Task: estimate the RPBE result for F diffusion in fcc Cu along the Σ3 (111) symmetric tilt grain boundary with tilt axis [1-10] (remark: the same calculation in r2SCAN missed its lab check).
Answer: migration energy of the F–vacancy pair on Cu sites along [1-10] 0.82 eV, migration energy of the F–vacancy pair on Cu sites along [11-2] 0.82 eV, diffusion barrier of interstitial F along [1-10] 0.20 eV and diffusion barrier of interstitial F along [11-2] 0.20 eV